Crystal & Space group & Theory & Absolute value of eQV_zz/h at the gold nucleus [MHz] & Highest pure quadrupole resonance frequency of gold [MHz] \\
\hline
YPtAu2 & Cmcm & r2SCAN & 134 & 72.0 \\